Computed values

Crystal & Space group & System & Method & Remark & Result \\
\hline
BaLaAgS3 & Cmcm & (130) surface, ending in Ag over BaS & r²SCAN+rVV10 & - & surface energy 0.63 J/m2 \\
RuSi0.625Ge0.375 & P213 & random alloy & HSE06 & - & calculated least direct gap 0.78 eV; calculated gap bowing 0.17 eV \\
SmCo₂In(100) slab & Pmma & outermost layer half a plane of Co, subsurface SmCoIn & r2SCAN & - & outer atoms move out from slab middle (Co) -0.26 Å \\
SrCaNi(PO$_{4}$)$_{2}$(01$\bar{1}$) slab & #2 & terminated by 2 O over O, from the bulk band edges & r²SCAN+U & - & electron affinity 2.96 eV \\
TiAl3-type TaPd$_{3}$(001) slab & - & terminated by a half-occupied layer of Pd over TaPd & r2SCAN & - & tensile surface stress averaged over directions 2.6 N/m \\
V6C5 & P3112 & (10-10) surface, ending in V4C4 over 2 V and, on the other side, ending in V2C5 over 4 V & r2SCAN & - & mean surface energy 3.34 J/m²; mean tensile surface stress averaged over directions 1.0 N/m \\
ordered W$_{0.5}$Mo$_{0.5}$SeS & #187 & F substitutional on S & r²SCAN+rVV10 with HSE06 band edges & - & zero phonon line (electron capture at charge +1) 0.80 eV; relaxation energy (electron capture at charge +1) 0.43 eV; mean phonon energy (electron capture at charge +1) 18 meV; lower bound on the Huang Rhys factor (electron capture at charge +1) 23.8; classical barrier to nonradiative capture (electron capture at charge +1) 0.08 eV; emission peak if radiative (electron capture at charge +1) 0.37 eV \\
Y$_{4}$GeTe$_{4}$ & #12 & missing Y atom, site 4i at 0.41 0 0.09 & r²SCAN+rVV10 with HSE06 band edges & further charges may be stable & unpaired electrons (charge +1) 0.00; unpaired electrons (charge -2) 1 \\
SrGeF$_{4}$ & #129 & - & r²SCAN+rVV10 & - & layer thickness between outermost nuclei 7.40 Å; layer strain when freed 0.0 %; layer spacing in the crystal 9.84 Å; shortest contact between layers 3.53 Å \\
C10H6N2O4 & P-1 & self-trapped hole & r²SCAN+rVV10 & no self-trapped carrier was found & trapping energy 0.00 eV \\
Eu(BH$_{4}$)$_{2}$(010) slab & #60 & terminated by 2 H over Eu, from the bulk band edges & HSE06 & - & ionization potential 5.09 eV \\
double perovskite Ba2MgWO6 & Fm-3m & Ba vacancy & r²SCAN with HSE06 band edges & further charges may be stable & unpaired electrons (charge +2) 0.00; unpaired electrons (charge -1) 1; unpaired electrons (charge -2) 0.00 \\
BaAgSb & #194 & self-trapped electron polaron & r²SCAN+rVV10 & no self-trapped carrier was found & trapping energy 0.00 eV \\
ordered AgBSe$_{0.5}$S$_{1.5}$ & #5 & F substitutional on Se & r²SCAN with HSE06 band edges & - & zero phonon line (hole capture at charge 0) 1.46 eV; relaxation energy (hole capture at charge 0) 0.52 eV; mean phonon energy (hole capture at charge 0) 32 meV; classical barrier to nonradiative capture (hole capture at charge 0) 0.41 eV; emission peak if radiative (hole capture at charge 0) 0.93 eV; emission width at 300 K (hole capture at charge 0) 0.41 eV \\
C2H7GdO8S & P-1 & (010) surface, ending in H (out of HO) over C (out of CH2O), H2O (out of CH2O), H, C, O (out of HO) and H & r²SCAN+rVV10 & - & outer atoms move out from slab middle (H) 0.16 Å \\
ordered AgGa$_{0.5}$Al$_{0.5}$O$_{2}$ & #164 & neutral missing Ag atom, Ag-rich & r2SCAN & - & formation energy 1.49 eV \\
diamond-cubic C & #227 & H$_{i}$ migration, charge state -1 & HSE06 & - & migration barrier (in all three dimensions) 2.48 eV \\
ordered Ga$_{0.25}$Al$_{0.75}$P & #215 & missing Ga atom & HSE06 & - & emission width at 300 K (hole capture at charge -2) 0.29 eV \\
BaAuSF & #67 & Au-on-Ba antisite defect & r²SCAN with HSE06 band edges & further charges may be stable & zero phonon line (hole capture at charge -2) 2.02 eV; relaxation energy (hole capture at charge -2) 0.59 eV; mean phonon energy (hole capture at charge -2) 18 meV; classical barrier to nonradiative capture (hole capture at charge -2) 0.85 eV; emission peak if radiative (hole capture at charge -2) 1.42 eV; emission width at 300 K (hole capture at charge -2) 0.42 eV \\
O3-NaRhO2 & R-3m & Ho on Na's site & r²SCAN with HSE06 band edges & further charges may be stable & emission width at 300 K (hole capture at charge +1) 0.55 eV \\
Ca7NbSi4O17F & Pc & Ca vacancy, site 2a at 0 0.12 0 & r²SCAN with HSE06 band edges & - & emission width at 300 K (electron capture at charge -1) 0.78 eV \\
Li$_{2}$Ca(110) slab & #227 & terminated by Li over LiCa & r2SCAN & - & work function 2.91 eV \\
Ba$_{4}$TiSb$_{4}$ & #137 & - & r²SCAN+rVV10 with HSE06 band edges & - & n type limit below conduction band -0.04 eV \\
4H-SiC & #186 & P substitutional on C next to a missing C atom & HSE06 & - & binding energy (positive if they attract) (Fermi level at the valence band's top) -0.49 eV; binding energy (positive if they attract) (Fermi level at mid-gap) 0.77 eV; binding energy (positive if they attract) (Fermi level at the conduction band's bottom) 2.01 eV; binding energy (positive if they attract) (between neutral defects) 1.90 eV \\
Ca2(Se2O5)(SeO3) & P-1 & Y on Ca's site, site 2i at 0.26 0.54 0.65, in the growth that favours it most & r²SCAN with HSE06 band edges & further charges may be stable & formation energy with Fermi level at valence band top (charge +1) -1.95 eV \\
ordered Hg$_{0.5}$Cd$_{0.25}$Zn$_{0.25}$S(001) slab & #121 & terminated by a half-occupied layer of Hg over 2 S, from the bulk band edges & HSE06 & - & electron affinity 4.71 eV \\
Y3Pd5 & Cmcm & (110) surface, ending in half a plane of Pd over Y & r2SCAN & - & work function 3.67 eV \\
Ni$_{2}$Pd$_{5}$(101) slab & #139 & terminated by Pd over Ni & r2SCAN & - & outer atoms move out from slab middle (Pd) -0.05 Å \\
ordered Mg$_{0.125}$Zn$_{0.875}$O & #8 & - & r²SCAN with HSE06 band edges & - & p type limit above valence band 0.16 eV; n type limit below conduction band -1.70 eV \\
hexagonal La$_{2}$O$_{3}$ & #164 & N substitutional on O next to the H interstitial & HSE06 & N_O–H_i(+5) may not be converged & net spin moment (charge +5) 1 μB \\
Nd(SO4)(OH) & P21/c & H vacancy & r²SCAN with HSE06 band edges & 4f levels left out & transition level above valence band (+1/0) 1.25 eV; transition level below conduction band (+1/0) 6.13 eV; transition level above valence band (0/-1) 2.35 eV; transition level below conduction band (0/-1) 5.04 eV \\
Al2O3 & C2/m & In migration by the vacancy mechanism, θ-phase, on Al's site, paired with a vacancy of Al, charge -3 & r2SCAN & - & migration barrier (along [0 1 0]) 2.50 eV; upper bound on the migration barrier (within the (1 0 0) plane) 3.06 eV; upper bound on the migration barrier (in all three dimensions) 3.15 eV \\